Calculated properties

TiSi, (010) slab, about 9 Å thick, with aluminum in place of the outermost silicon
functional: DFT (r2SCAN)
density of states within about 0.2 eV of the Fermi level: 0.717 states/eV per atom

CoCuSn2 (P-3m1), (11-20)-oriented surface, 6.0 Å thick layer
functional: DFT (PBEsol)
density of states within about 0.2 eV of the Fermi level: 0.702 states/eV per atom

3R-TaS2 (R3m), sheet, 1 layer
functional: PBE+D3(BJ)
density of states within about 0.2 eV of the Fermi level: 0.748 states/eV per atom

hcp Co, (0001)-oriented surface, 14.1 Å thick layer
functional: PW91
density of states within about 0.2 eV of the Fermi level: 0.932 states/eV per atom
spin polarisation near the Fermi level: -66.12 %
largest spin moment on one atom: 1.674 μB